Calculated properties

We ran HISS on a hydrogen interstitial defect adjacent to a fluorine-for-oxygen substitution in ordered Hf₀.₅Zr₀.₅O₂ (space group Pc) (on the O sublattice with 1 Hf and 2 Zr neighbours, average bond length 2.11 Å, total magnetization 0 μB for q = +2 and 1 μB for q = +1) (remark: one charge is never the lowest (negative U); the pair isn't bound at some charges; this method missed its lab check) and found that its transition level above valence band (+2/+1) is 5.81 eV and its transition level below conduction band (+2/+1) is 0.69 eV.

We ran ωB97M-V/SMD//B3LYP-D4 on aqueous-phase oxidative attack of H₂SO₅ on the Ge–Ge bond of a GeH(GeH₃)(OH)-GeH₃ cluster representing germanium (+3 explicit H2O, [preassociated etchant] = 1 M, stepwise oxidation) (remark: this method missed its lab check; the change with temperature is unreliable; B3LYP-D4 and ωB97M-V disagree, so the saddle may be misplaced; probably too high, as this functional overestimates saddles with a long O-O bond; ωB97M-V's barriers for Ge and SiGe are far above those from measured etch rates) and found that its Gibbs energy barrier at 80 °C (largest rise from the reactants or any minimum reached first) is 113.4 kJ/mol, its log10 of the Eyring rate per bond in s⁻¹ (80 °C, 1 mol/L of preassociated etchant) is -3.9, its Gibbs energy barrier at 130 °C (largest rise from the reactants or any minimum reached first) is 122.0 kJ/mol and its log10 of the Eyring rate per bond in s⁻¹ (130 °C, 1 mol/L of preassociated etchant) is -2.9.

We ran r2SCAN+rVV10 in VASP on SiH(NMe2)3 adsorbed on hydroxylated bixbyite In2O3(111), with 3.4 bridging OH per nm² (coverage 0.56 per nm², intact) (remark: not checked against measurements; at best metastable, as a reacted form is lower in r2SCAN+rVV10) and found that its adsorption energy (negative if bound) is -1.25 eV.

When a silicon-for-aluminum substitution in θ-Al₂O₃ (space group C2/m) (charge 0, spin 1/2, on the Al site with 4 O at a mean 1.77 Å, about C1 symmetry, nucleus: Al with 6 O at 1.82 to 2.01 Å, 3.28 Å from the atom with the most spin) is calculated with HSE (remark: this charge is never the stable one; the isotropic part lacks core polarization), the isotropic ²⁷Al hyperfine coupling a is 83.2 MHz and the axial ²⁷Al hyperfine coupling b (A∥ = a + 2b) is 3.73 MHz.